Compound, Space group, Functional, Result
orthorhombic Al2As3Ga, Immm, PET-OMAD-S (machine-learned potential), modulus of rigidity (Hill average) 26.49 GPa; E_Hill 71.37 GPa; Voigt-Reuss-Hill Poisson ratio ν_VRH 0.347; longitudinal sound velocity vl (polycrystalline) 4.628 km/s; polycrystalline shear wave velocity 2.241 km/s; Debye temperature from elastic constants 284.6 K
rhombohedral AlMo3PtTi3, R3, EAM (force field), modulus of rigidity (Hill average) 62.89 GPa; E_Hill 167.2 GPa; C11 234.9 GPa; C12 110.0 GPa; C13 135.7 GPa; C33 238.0 GPa
rhombohedral ordered Hg0.5Zn0.5S0.25Se0.75, R3m, PBEsol, modulus of rigidity (Hill average) 19.29 GPa; E_Hill 52.08 GPa; C11 82.97 GPa; C12 40.66 GPa; C13 42.24 GPa; C33 108.7 GPa
CuAgZnSiSTe3, P1, HISS, modulus of rigidity (Hill average) 24.17 GPa; E_Hill 63.34 GPa; maximum zone-centre vibrational frequency of the computational cell 464.0 cm⁻¹; excess enthalpy over a mechanical mixture of Cm Cu2ZnSiSTe3 and Cm Ag2ZnSiSTe3 6.256 meV atom⁻¹; Voigt-Reuss-Hill Poisson ratio ν_VRH 0.310; longitudinal sound velocity vl (polycrystalline) 4.002 km/s
orthorhombic Ag2Cs2S4Ti, C222, PET-MAD-S 1.6 (machine-learned potential), modulus of rigidity (Hill average) 14.63 GPa; E_Hill 36.70 GPa; Voigt-Reuss-Hill Poisson ratio ν_VRH 0.254; longitudinal sound velocity vl (polycrystalline) 3.213 km/s; polycrystalline shear wave velocity 1.844 km/s; Debye temperature from elastic constants 200.3 K
chalcopyrite GaLiSe2, -, PET-MAD-S 1.6 (machine-learned potential), modulus of rigidity (Hill average) 18.39 GPa; E_Hill 47.43 GPa; C11 52.49 GPa; C12 25.19 GPa; C13 32.30 GPa; C33 55.12 GPa
Y3ScO, Pm-3m, PET-OMAD-S (machine-learned potential), modulus of rigidity (Hill average) 34.72 GPa; E_Hill 89.01 GPa; C11 93.38 GPa; C12 55.33 GPa; C44 51.89 GPa; Voigt-Reuss-Hill Poisson ratio ν_VRH 0.282
hexagonal ordered Ba0.5Sr0.5Au2, P6/mmm, PET-OMat-S (machine-learned potential), modulus of rigidity (Hill average) 13.87 GPa; E_Hill 37.78 GPa; C11 83.71 GPa; C12 64.42 GPa; C13 28.99 GPa; C33 44.18 GPa
Hf4N4AtBr3, Fmm2, PET-MAD-S 1.6+D3(BJ) (machine-learned potential), modulus of rigidity (Hill average) 25.99 GPa; E_Hill 63.71 GPa; maximum zone-centre vibrational frequency of the computational cell 759.4 cm⁻¹; excess enthalpy over a mechanical mixture of Pmmn HfNAt and Pmmn HfNBr 0.500 meV atom⁻¹; Voigt-Reuss-Hill Poisson ratio ν_VRH 0.226
MgSO4, Cmcm, PET-OMAD-S (machine-learned potential), modulus of rigidity (Hill average) 51.91 GPa; E_Hill 124.8 GPa; maximum zone-centre vibrational frequency of the computational cell 1243 cm⁻¹; Voigt-Reuss-Hill Poisson ratio ν_VRH 0.202; longitudinal sound velocity vl (polycrystalline) 6.814 km/s; polycrystalline shear wave velocity 4.163 km/s
tetragonal GeNNiSr, P4/nmm, PBEsol, modulus of rigidity (Hill average) 50.06 GPa; E_Hill 129.6 GPa; C11 157.5 GPa; C12 75.59 GPa; C13 70.03 GPa; C33 202.1 GPa
tetragonal MnNbRu2, P4/mmm, MACE-MPA-0 (machine-learned potential), modulus of rigidity (Hill average) 90.29 GPa; E_Hill 240.7 GPa; C11 376.1 GPa; C12 133.7 GPa; C13 211.7 GPa; C33 293.5 GPa
HfZrSiGeO8, I-4m2, MACE-MPA-0 (machine-learned potential), modulus of rigidity (Hill average) 84.61 GPa; E_Hill 222.2 GPa; C11 340.7 GPa; C12 70.28 GPa; C13 139.9 GPa; C33 443.7 GPa
tetragonal ordered GaP0.4As0.6, I-4m2, PBEsol, modulus of rigidity (Hill average) 47.21 GPa; E_Hill 117.2 GPa; C11 147.5 GPa; C12 26.15 GPa; C13 53.64 GPa
tetragonal Cs2F5OTa, I4mm, MACE-MPA-0 (machine-learned potential), modulus of rigidity (Hill average) 3.18 GPa; E_Hill 8.75 GPa; C11 14.04 GPa; C12 10.53 GPa; C13 9.49 GPa; C33 20.75 GPa
orthorhombic Co4Ir3Ni, C222, PET-OMat-S (machine-learned potential), modulus of rigidity (Hill average) 122.5 GPa; E_Hill 301.9 GPa; maximum zone-centre vibrational frequency of the computational cell 241.3 cm⁻¹; excess enthalpy over a mechanical mixture of I41/amd IrCo and I41/amd NiCo 21.87 meV atom⁻¹; Voigt-Reuss-Hill Poisson ratio ν_VRH 0.233; longitudinal sound velocity vl (polycrystalline) 4.881 km/s